DFT results

According to r2SCAN+rVV10, the (110) cubic CuZnAs surface (F-43m, No. 216) (10.1 Å film) has a WF of 4.9 eV. According to HSE06, orthorhombic FrRbMnF5 (Pmmm, No. 47) has a unit-cell parameter a of 4.238 Å, a lattice constant b of 6.084 Å and a c-axis lattice parameter of 6.681 Å. At the rev-vdW-DF2 level, rhombohedral Ru2PtNiAl4 (R-3m, No. 166) shows a calculated energy band gap of 0.0 eV. At the r2SCAN level, iridium at the niobium position in orthorhombic NbVO5 (Pnma, No. 62) (1 in 4) shows a unit-cell parameter a of 11.84 Å, a lattice constant b of 5.525 Å, a c-axis lattice parameter of 6.917 Å, an average distance from the dopant site to its 6 nearest neighbors of 1.918 Å and a volumetric strain based on volume per atom of -1.992 %. According to PBEsol, tetragonal VPd (P4/mmm, No. 123) has a formation energy per atom of -0.2 eV atom⁻¹. According to r2SCAN, the (110) surface of HfZrMoZn (P4mm) (7.1 Å film) (remark: doubtful) has a DOS within ~0.2 eV of EF of 1.023 states/eV per atom. At the MACE-MPA-0 (machine-learned potential) level, MgHf4Zn (P4/mmm) (remark: without LO-TO splitting) shows a highest phonon wavenumber at q = 0 (without LO–TO splitting) of 206 cm-1. According to r2SCAN+D3(BJ), rhombohedral Sn3TeSe8 (R-3m, No. 166) (remark: doubtful: the gap is so narrow that the bands may be crossed or inverted) has a calculated energy band gap of 0.0 eV.